DFT results

With HSE06 hybrid DFT, we obtain for Nb on Hf's site near the interface of monoclinic HfO2(001) on amorphous SiO2 (interface 2, 1.0 Å deep in monoclinic HfO₂, 7 bonds to O) (remark: one site in one model; this method missed its lab check) an optical charge-transition level (+1 → 0) above E_V of m-HfO₂ of 5.41 eV, a reorganisation energy released in charge state 0 after vertical charge transition from +1 of 1.28 eV, an optical charge-transition level (0 → +1) above E_V of m-HfO₂ of 2.98 eV, a reorganisation energy released in charge state +1 after vertical charge transition from 0 of 1.15 eV and a ΔQ between the relaxed geometries of charge states +1 and 0 of 4.1 amu^½ Å.